compound & theory & Ru z-coordinate relative to the top atoms of the clean slab (positive towards vacuum) [Å] & off-site relaxation distance of ruthenium [Å] & nearest Ru–Mo separation [Å] & Bader charge of the ruthenium atom [e] & maximum relaxation distance of any host atom [Å] \\
\hline
Ru_Mo in the first atomic plane of stepped Mo(321) & rev-vdW-DF2 & -0.08 & 0.09 & 2.50 & -0.72 & 0.05 \\